a-InGaZnO4 (low density, 4.75 g/cc), O atom (bonded to 2 In and 1 Ga; 3.32 Å from the defect) at interstitial H (charge -1; as H on metal; nearest metals Zn at 1.7 Å, In at 1.9 Å, In at 3.4 Å, Zn at 3.5 Å and Ga at 3.5 Å) by HSE06 on r2SCAN geometries (remark: such values missed their lab check; a learned potential made the glass; usually not the lowest form at this charge; includes a lasting rearrangement of the glass) => C_Q(¹⁷O) -5.37 MHz
amorphous oxide with a metal composition of In:Ga:Zn = 4:2:3, O atom (bonded to 2 In and 1 Ga; 3.68 Å from the defect) at an O vacancy holding one H (charge -1; as H on metal; the missing O was bonded to 1 In, 1 Ga and 2 Zn; nearest metals Ga at 1.7 Å, Zn at 2.1 Å, In at 2.5 Å, Zn at 2.9 Å and Zn at 3.5 Å) by r²SCAN (remark: such values missed their lab check; a learned potential made the glass; it may ionize in a larger cell; metals trap two of the electrons, and in HSE06 such forms are almost never as stable as charge +1) => C_Q(¹⁷O) -4.14 MHz, EFG asymmetry parameter η 0.88
amorphous oxide with a metal composition of In:Ga:Zn = 10:1:1, O atom (bonded to 3 In; to 4 In without the defect; 1.88 Å from the defect) at interstitial H (charge -1; as a hydroxyl; nearest metals In at 2.4 Å, In at 2.5 Å, In at 2.6 Å, In at 2.9 Å and In at 3.1 Å) by r²SCAN (remark: such values missed their lab check; a learned potential made the glass; it may ionize in a larger cell; metals trap two of the electrons, and in HSE06 such forms are almost never as stable as charge +1) => C_Q(¹⁷O) 1.81 MHz, EFG asymmetry parameter η 0.44
amorphous In-Ga-O with In:Ga = 1:5, O atom (bonded to 3 Ga; 3.54 Å from the defect) at interstitial H (charge +1; as a hydroxyl; nearest metals Ga at 2.3 Å, Ga at 2.6 Å, Ga at 2.6 Å, Ga at 2.7 Å and Ga at 2.9 Å) by HSE06 on r2SCAN geometries (remark: such values missed their lab check; a learned potential made the glass) => C_Q(¹⁷O) 5.58 MHz
amorphous In-Zn-O with In:Zn = 1:1, O atom (bonded to 1 In and 4 Zn; 3.81 Å from the defect) at an O vacancy holding two H (charge +2; as one H on metal and a hydroxyl; the missing O was bonded to 3 In and 1 Zn; nearest metals Zn at 1.9 Å, In at 2.2 Å, In at 2.2 Å, In at 2.7 Å and Zn at 3.3 Å) by HSE06 on r2SCAN geometries (remark: such values missed their lab check; a learned potential made the glass; the structure isn't a minimum in HSE06) => C_Q(¹⁷O) 2.02 MHz
amorphous In-Ga-Zn oxide (In:Ga:Zn = 3:1:2), O atom (bonded to 2 In and 2 Zn; 2.90 Å from the defect) at interstitial H (charge -1; as a hydroxyl; nearest metals Zn at 2.3 Å, Zn at 2.5 Å, In at 2.6 Å, In at 2.6 Å and In at 2.9 Å) by LAK on r2SCAN geometries (remark: such values missed their lab check; a learned potential made the glass; it may ionize in a larger cell; metals trap two of the electrons, and in HSE06 such forms are almost never as stable as charge +1) => C_Q(¹⁷O) -2.02 MHz
amorphous Ga-Zn-O with Ga:Zn = 1:2, O atom (bonded to 2 Ga and 2 Zn; 3.02 Å from the defect) at interstitial H (charge +1; as a hydroxyl; nearest metals Zn at 2.3 Å, Zn at 2.4 Å, Ga at 2.5 Å, Zn at 2.5 Å and Zn at 2.6 Å) by HSE06 on r2SCAN geometries (remark: such values missed their lab check; a learned potential made the glass) => C_Q(¹⁷O) -2.73 MHz
amorphous oxide with a metal composition of In:Ga:Zn = 3:1:1, O atom (bonded to 3 In and 1 Ga; 2.58 Å from the defect) at an O vacancy (charge +2; the missing O was bonded to 4 In; nearest metals In at 2.4 Å, Ga at 2.4 Å, In at 2.6 Å, In at 2.7 Å and In at 2.7 Å) by r²SCAN (remark: such values missed their lab check; a learned potential made the glass; the structure isn't a minimum in HSE06) => C_Q(¹⁷O) 1.84 MHz, EFG asymmetry parameter η 0.81
amorphous oxide with a metal composition of In:Ga:Zn = 5:1:3, O atom (bonded to 2 In, 1 Ga and 1 Zn; to 1 In and 2 Ga without the defect; 3.83 Å from the defect) at interstitial H (charge -1; as a hydroxyl; nearest metals Ga at 2.4 Å, In at 2.4 Å, In at 2.7 Å, Ga at 2.9 Å and In at 2.9 Å) by r²SCAN (remark: such values missed their lab check; a learned potential made the glass; the structure isn't a minimum in HSE06; metals trap two of the electrons, and in HSE06 such forms are almost never as stable as charge +1; includes a lasting rearrangement of the glass) => C_Q(¹⁷O) 3.77 MHz, EFG asymmetry parameter η 0.62
amorphous In-Ga-Zn oxide (In:Ga:Zn = 1:3:6), O atom (bonded to 1 In and 3 Zn; 3.29 Å from the defect) at an O vacancy holding two H (charge +2; as one H on metal and a hydroxyl; the missing O was bonded to 1 In, 1 Ga and 1 Zn; nearest metals Ga at 2.1 Å, Zn at 2.5 Å, In at 2.7 Å, Zn at 3.3 Å and Ga at 3.5 Å) by HSE06 on r2SCAN geometries (remark: such values missed their lab check; a learned potential made the glass) => C_Q(¹⁷O) 2.53 MHz
amorphous oxide with a metal composition of In:Ga:Zn = 2:1:1, O atom (bonded to 4 In at 2.10 to 2.30 Å), defect-free quenched configuration #7 by r²SCAN (remark: such values missed their lab check; a learned potential made the glass) => C_Q(¹⁷O) -2.37 MHz, EFG asymmetry parameter η 0.67
amorphous In-Zn-O with In:Zn = 1:3, O atom (bonded to 4 Zn; 3.85 Å from the defect) at interstitial H (charge +1; as a hydroxyl; nearest metals Zn at 2.3 Å, In at 2.7 Å, Zn at 2.7 Å, Zn at 2.8 Å and In at 2.8 Å) by LAK on r2SCAN geometries (remark: such values missed their lab check; a learned potential made the glass; the sign means little, as η is near 1) => C_Q(¹⁷O) -1.93 MHz
amorphous In-Ga-Zn oxide (In:Ga:Zn = 5:1:6), O atom (bonded to 2 In, 1 Ga and 1 Zn at 1.86 to 2.34 Å), defect-free, quenched sample 4 by r²SCAN (remark: such values missed their lab check; a learned potential made the glass) => C_Q(¹⁷O) -3.07 MHz, EFG asymmetry parameter η 0.83
amorphous In-Ga-Zn oxide (In:Ga:Zn = 2:2:1), O atom (of a hydroxyl; neighbours Ga at 2.07 Å (which has 5 O), In at 2.27 Å (5 O), In at 2.35 Å (6 O); H at 0.969 Å; 0.97 Å from the defect) at interstitial H (charge -1; as a hydroxyl; nearest metals Ga at 2.4 Å, In at 2.6 Å, In at 2.7 Å, In at 3.2 Å and In at 3.2 Å) by r²SCAN (remark: such values missed their lab check; a learned potential made the glass; metals trap two of the electrons, and in HSE06 such forms are almost never as stable as charge +1; includes a lasting rearrangement of the glass) => C_Q(¹⁷O) -6.38 MHz, EFG asymmetry parameter η 0.52
amorphous Ga-Zn-O with Ga:Zn = 2:1, O atom (bonded to 3 Ga; 3.07 Å from the defect) at interstitial H (charge -1; as a hydroxyl; nearest metals Zn at 2.4 Å, Zn at 2.5 Å, Zn at 2.6 Å, Zn at 2.8 Å and Ga at 2.8 Å) by r²SCAN (remark: such values missed their lab check; a learned potential made the glass; metals trap two of the electrons, and in HSE06 such forms are almost never as stable as charge +1; includes a lasting rearrangement of the glass) => C_Q(¹⁷O) 3.59 MHz, EFG asymmetry parameter η 0.64
amorphous oxide with a metal composition of In:Ga:Zn = 1:1:2, O atom (bonded to 1 Ga and 2 Zn; 3.25 Å from the defect) at an O vacancy (charge 0; the missing O was bonded to 1 Ga and 2 Zn; nearest metals Ga at 1.5 Å, Zn at 1.6 Å, Zn at 2.0 Å, Zn at 3.5 Å and Zn at 3.6 Å) by LAK on r2SCAN geometries (remark: such values missed their lab check; a learned potential made the glass; the sign means little, as η is near 1) => C_Q(¹⁷O) 4.17 MHz
amorphous oxide with a metal composition of In:Ga:Zn = 1:2:1, O atom (bonded to 1 In, 1 Ga and 1 Zn at 1.85 to 2.15 Å), defect-free quenched configuration #1 by r²SCAN (remark: such values missed their lab check; a learned potential made the glass) => C_Q(¹⁷O) 5.83 MHz, EFG asymmetry parameter η 0.23
amorphous In-Ga-O with In:Ga = 1:1, O atom (bonded to 1 In and 2 Ga; 3.80 Å from the defect) at interstitial H (charge -1; as H on metal; nearest metals Ga at 1.6 Å, Ga at 2.5 Å, Ga at 2.5 Å, In at 2.9 Å and Ga at 3.2 Å) by HSE06 on r2SCAN geometries (remark: such values missed their lab check; a learned potential made the glass; usually not the lowest form at this charge) => C_Q(¹⁷O) 5.50 MHz
amorphous oxide with a metal composition of In:Ga:Zn = 1:1:4, O atom (bonded to 1 In and 3 Zn; 2.99 Å from the defect) at an O vacancy (charge 0; the missing O was bonded to 4 Zn; nearest metals Zn at 1.5 Å, Zn at 1.8 Å, Zn at 1.9 Å, Zn at 3.2 Å and Zn at 3.3 Å) by LAK on r2SCAN geometries (remark: such values missed their lab check; a learned potential made the glass) => C_Q(¹⁷O) 3.83 MHz
amorphous form of Ga2O3, O atom (bonded to 3 Ga at 1.85 to 1.93 Å), defect-free quenched configuration #2 by r2SCAN with semicore states (remark: such values missed their lab check; a learned potential made the glass) => C_Q(¹⁷O) 5.10 MHz
amorphous form of In2O3, O atom (bonded to 3 In at 2.08 to 2.11 Å), defect-free quenched configuration #1 by r2SCAN with semicore states (remark: such values missed their lab check; a learned potential made the glass) => C_Q(¹⁷O) 4.51 MHz
amorphous In-Ga-O with In:Ga = 3:1, O atom (bonded to 3 In and 1 Ga; 3.26 Å from the defect) at interstitial H (charge +1; as a hydroxyl; nearest metals In at 2.6 Å, In at 2.6 Å, Ga at 2.8 Å, In at 2.8 Å and In at 3.2 Å) by LAK on r2SCAN geometries (remark: such values missed their lab check; a learned potential made the glass; includes a lasting rearrangement of the glass) => C_Q(¹⁷O) -1.83 MHz
amorphous In-Ga-Zn oxide (In:Ga:Zn = 1:4:1), O atom (bonded to 3 Ga and 1 Zn at 1.84 to 2.29 Å), defect-free, quenched sample 2 by r²SCAN (remark: such values missed their lab check; a learned potential made the glass; the sign means little, as η is near 1) => C_Q(¹⁷O) 2.82 MHz, EFG asymmetry parameter η 0.92
amorphous In-Ga-Zn oxide (In:Ga:Zn = 2:1:2), O atom (bonded to 2 Ga and 1 Zn; 3.07 Å from the defect) at an O vacancy holding two H (charge +2; as one H on metal and a hydroxyl; the missing O was bonded to 1 In, 1 Ga and 2 Zn; nearest metals Zn at 1.8 Å, Zn at 2.0 Å, Ga at 2.2 Å, In at 2.9 Å and Zn at 3.3 Å) by r²SCAN (remark: such values missed their lab check; a learned potential made the glass) => C_Q(¹⁷O) 5.37 MHz, EFG asymmetry parameter η 0.23
amorphous In-Ga-O with In:Ga = 2:1, O atom (bonded to 2 In and 2 Ga at 1.82 to 2.22 Å), defect-free quenched configuration #2 by r2SCAN with semicore states (remark: such values missed their lab check; a learned potential made the glass) => C_Q(¹⁷O) -2.54 MHz